PET-OMat-S (machine-learned potential) run on Hf2Ta2CN3 (P-3m1) finished: bulk modulus B = 281 GPa